r²SCAN+D3(BJ) predicts that trigonal ZnS in P3m1, #156 has a theoretical minimum direct energy gap of 2.748 eV. Measurements on ZnS (zincblende, F-43m) find a band gap of 3.68 eV (300 K).
DFT (r2SCAN) gives monoclinic Cu4SnSiS6 in Cm, #8 a ΔE_f of -0.49 eV atom⁻¹.